DFT (r2SCAN) run on La3Al4Sn2 in P-62m finished: electronic density of states at the Fermi level N(E_F) = 0.26 per eV per atom
DFT (r2SCAN) run on Sc4Pt5In in P4/mmm finished: electronic density of states at the Fermi level N(E_F) = 0.44 per eV per atom
DFT (r2SCAN) run on MgRuIn in Cmcm finished: electronic density of states at the Fermi level N(E_F) = 0.43 per eV per atom
r²SCAN+rVV10 run on Y2Sc2BiSb in I4mm finished: electronic density of states at the Fermi level N(E_F) = 0.79 per eV per atom
DFT (r2SCAN) run on Zr4AuC2Sb in P-6m2 finished: electronic density of states at the Fermi level N(E_F) = 0.64 per eV per atom
DFT (r2SCAN) run on Ca2Ni4ZnGa3 in P-4m2 finished: electronic density of states at the Fermi level N(E_F) = 0.51 per eV per atom
DFT (r2SCAN) run on Y3Pd3Ag2 in P6_3/mcm finished: electronic density of states at the Fermi level N(E_F) = 0.66 per eV per atom
DFT (r2SCAN) run on Ca2NiSn6 in Amm2 finished: electronic density of states at the Fermi level N(E_F) = 0.41 per eV per atom